First-principles data

[r2SCAN] TaW₂SnSe₃S₅ (space group P3m1, no. 156), V_{Se}[0] center (next to 3 W), 48-atom cell: electronic density of states near the Fermi level (within about 0.4 eV) = 0.304 states/eV per atom
[rev-vdW-DF2] MoSiC2 (space group P3m1), neutral C interstitial, 32-atom cell: electronic density of states near the Fermi level (within about 0.4 eV) = 0.341 states/eV per atom
[PBE] WSn₃S₈ (space group R-3m, no. 166), In_{Sn} center, 16.7% In: electronic density of states near the Fermi level (within about 0.4 eV) = 0.271 states/eV per atom
[PET-OMat-S (machine-learned potential)] ordered HfGe₀.₅Si₁.₅ (space group C2, no. 5): ΔEf = -0.5 eV/atom
[PBE] strontium bromide (space group Pnma, no. 62): ΔEf = -2.3 eV/atom; vs measured: SrBr2 (P4/n): formation enthalpy -715.9 kJ/mol (298 K)
[PBEsol] (10-10) delta2-molybdenum mononitride surface, 5.0 Å film: electronic density of states near the Fermi level (within about 0.2 eV) = 0.573 states/eV per atom
[PBEsol] (101) ditantalum silicide surface (space group I4/mcm, no. 140), 5.8 Å film: surface formation energy = 2.9 J m⁻²
[PBE] Zn2TeS (space group P-4m2): theoretical E_gap = 1.1 eV; vs measured: ZnS0.5Te0.5 (alloy): band gap 2.36 eV